[PBEsol on r2SCAN geometries] titanium disilicide (space group Fddd, no. 70), Ni solute, chemical potentials bounded by the elemental phases or spontaneous vacancy formation, competing compounds not considered (remark: the same calculation in r2SCAN missed its lab check; this route is in doubt): equilibrium Ea for Ti-vacancy-assisted diffusion from the ground-state site, Ti-rich = 9.57 eV, activation energy for Ti-vacancy-mediated diffusion at equilibrium under Si-rich conditions, referenced to the most stable site = 5.81 eV
[optB86b-vdW on r2SCAN geometries] titanium diboride (space group P6/mmm, no. 191), Mo solute, chemical potentials bounded by the elemental phases or spontaneous vacancy formation, competing compounds not considered (remark: the same calculation in r2SCAN missed its lab check; may not be converged with the cell's size; this route is in doubt): equilibrium Ea for Ti-vacancy-assisted diffusion from the ground-state site, Ti-rich = 11.95 eV, activation energy for Ti-vacancy-mediated diffusion at equilibrium under B-rich conditions, referenced to the most stable site = 8.66 eV
[optB86b-vdW on r2SCAN geometries] dititanium nitride (space group P42/mnm, no. 136), Ge solute, chemical potentials bounded by the elemental phases or spontaneous vacancy formation, competing compounds not considered (remark: the same calculation in r2SCAN missed its lab check; this route is in doubt): equilibrium Ea for Ti-vacancy-assisted diffusion from the ground-state site, Ti-rich = 7.11 eV, activation energy for Ti-vacancy-mediated diffusion at equilibrium under N-rich conditions, referenced to the most stable site = 3.17 eV
[PBEsol on r2SCAN geometries] TiC (space group Fm-3m), dissolved Si, rich limits set by the pure elements or spontaneous vacancies, ignoring other compounds (remark: the same calculation in r2SCAN missed its lab check; this route is in doubt): equilibrium Ea for Ti-vacancy-assisted diffusion from the ground-state site, Ti-rich = 9.24 eV, activation energy for Ti-vacancy-mediated diffusion at equilibrium under C-rich conditions, referenced to the most stable site = 8.09 eV